Computed values

When the reaction Ru(chd)(CO)3* + O* → Ru(CO)3* + cyclo[CH(O)CH2CH2CHCHCH]* on Ru(0001) (chd: 1,3-cyclohexadiene) is calculated with optB88-vdW//rev-vdW-DF2 (remark: this method puts whole depositions too far uphill), the reaction energy (each species adsorbed separately) is 0.18 eV.